Simulation summary

When the transition state for diffusion of Si into the Al/Ru-terminated RuAl(110) surface (1.3 Si atoms/nm², between its most stable site on the surface and that 2.15 to 4.3 Å deep) is calculated with rev-vdW-DF2 (remark: the saddle leads to a state with a displaced host atom), the Si height above the topmost atoms of the clean surface is -3.88 angstrom, the shortest Si–Ru distance is 2.15 angstrom, the shortest Si–Al distance is 2.16 angstrom and the Bader charge on Si is 0.13 e.